Simulation summary

We ran HSE06 on Ce on Ge's site in diamond-cubic Ge (Fd-3m) and found that its Ce–Ge nearest-neighbour bond length for charge +1 is 2.78 Å, its displacement of Ce from the lattice site in charge state +1 is 1.28 Å, its Ce–Ge nearest-neighbour bond length for charge 0 is 2.80 Å, its displacement of Ce from the lattice site in charge state 0 is 1.24 Å, its Ce–Ge nearest-neighbour bond length for charge -1 is 2.81 Å and its displacement of Ce from the lattice site in charge state -1 is 1.22 Å.